With LAK ΔSCF on r2SCAN geometries, we obtain for an O atom (neighbours Ga at 1.84 Å (which has 5 O), Zn at 1.96 Å (4 O), In at 2.10 Å (5 O); 2.51 Å from the defect) at an O vacancy holding one H (charge -1; as H on metal; the missing O was bonded to 3 Ga; nearest metals In at 1.6 Å, Zn at 1.7 Å, In at 2.6 Å, Ga at 2.7 Å and Zn at 3.9 Å) in amorphous InGaZnO_x (In/Ga/Zn molar ratio 1/2/1) (remark: not checked against measurements; a learned potential made the glass; metals trap two of the electrons, and in HSE06 such forms are almost never as stable as charge +1; without the cell's charged background, about 0.2 eV higher per unit of positive charge) a core-level O 1s binding-energy shift (relative to its element's mean in the defect-free film) of -0.20 eV.